We ran HSE06+D3(BJ) on HfSn4S4Se6 (P3m1) and found that its calculated lowest direct bandgap is 1.664 eV and its optical transition energy (median) is 5.498 eV.
We ran TASK on orthorhombic Al$_5$Ga$_3$N$_8$ (C222) (+1.5% strain applied along the [100] axis) and found that its calculated lowest direct bandgap is 4.005 eV.
We ran DFT-HSE06 on monoclinic InAl$_7$As$_7$P (Cm) (+3% (100) biaxial strain) and found that its calculated lowest direct bandgap is 2.034 eV.
We ran TASK on orthorhombic RbKC$_2$O$_2$ (Cmcm) (-3% strain applied along the [010] axis) and found that its calculated lowest direct bandgap is 5.061 eV.
When orthorhombic CsGaTe$_2$ (Ama2) (applied [100]–[001] shear of +1.5%) is calculated with DFT-r2SCAN, the calculated lowest direct bandgap is 1.794 eV.
We ran DD-RSH-CAM on tetragonal Rb$_2$UO$_4$ (I4/mmm) and found that its calculated lowest direct bandgap is 6.269 eV.
When monoclinic SnGeSTe (Pm) (-1.5% strain applied along the [010] axis) is calculated with r2SCAN0, the calculated lowest direct bandgap is 1.803 eV.
We ran DFT-HSE06 on hexagonal BaS (P6$_3$mc) and found that its calculated lowest direct bandgap is 3.582 eV. In experiments on BaS (phase not stated), the smallest direct gap is 3.94 eV (2 K, at X).
We ran PBEsol0 on rhombohedral Pb$_6$SnSSe$_6$ (R3m) and found that its calculated lowest direct bandgap is 0.879 eV.
When orthorhombic Ga$_2$AlSb$_2$As (C222$_1$) is calculated with rev-vdW-DF2 (remark: doubtful: the gap is so narrow that the bands may be crossed or inverted), the calculated lowest direct bandgap is 0.103 eV.
When tetragonal GaVO$_4$ (I4$_1$/amd) is calculated with WC, the calculated lowest direct bandgap is 3.332 eV.
We ran DFT (LDA) on tetragonal Pb$_2$TiO$_4$ (I4/mmm) (at 3 gigapascals) and found that its calculated lowest direct bandgap is 1.375 eV.